Simulation summary

rev-vdW-DF2 gives CF on H-covered Ru(0001) (θ_H = 1 ML, fcc hollows) (associative (non-dissociative) adsorption at 0.99 nm⁻²) (remark: at best metastable, as a reacted form is lower in r2SCAN+rVV10; a bond of the surface opens) a shortest bond from adsorbate C to surface Ru of 2.01 Å.